aqueous cleavage of the Si-Si bond of SiH(OH)-SiH2 in the ring SiH(OH)(SiH2)5 (a cluster model of amorphous silicon) by F⁻, 3 additional explicit H₂O, etchant at 1 mol L⁻¹, associative reaction path by PBE0-D3(BJ)/SMD//B3LYP-D4 (remark: this method missed its lab check; no saddle was found, so a constrained structure stands in for it) → ΔG_TS2 (Si-Si breaking, T = 25 °C, relative to the free reactants) 51.9 kJ/mol
the aqueous cleavage of the Si-O bond of Si(OH)3-OSi(CH3)3 (a cluster model of a silylated oxide or low-k film) by HF2⁻, 3 further explicit waters, etchant at 1 mol/L, associative path by ωB97M-V/SMD//B3LYP-D4 (remark: this method missed its lab check; in ωB97M-V/SMD it lies below a neighboring minimum, so is no barrier from that side) → ΔG(isolated reactants → transition state 2) for cleavage of the Si–O bond at 25 °C 36.5 kJ/mol
splitting of the Ti–N bond of Ti(OH)3-NHTi(OH)3 (a molecular model of the oxidised surface of titanium nitride) on reaction with H3PO4 in water, 3 added explicit waters, c(etchant) = 1 mol/L, via initial addition of the new group to the metal by LC-ωPBE-D3(BJ)/SMD//B3LYP-D4 (remark: this method missed its lab check; no saddle was found, so a constrained structure stands in for it; includes the metal's uptake of water; the metal may hold too few waters; forms with a further bridge, which can be much lower, were left out) → relative Gibbs energy of TS2 (Ti-N cleavage and H transfer, 25 °C, separated reactants = 0) -33.7 kJ/mol
the aqueous cleavage of the Si-Ge bond of SiH(GeH3)(SiH3)-GeH3 (a cluster model of SiGe) by OH⁻, 3 further explicit waters, etchant at 1 mol/L, associative path by PBE0-D3(BJ)/SMD//B3LYP-D4 (remark: this method missed its lab check; no saddle was found, so a constrained structure stands in for it) → ΔG(isolated reactants → transition state 2) for cleavage of the Si–Ge bond at 25 °C 32.9 kJ/mol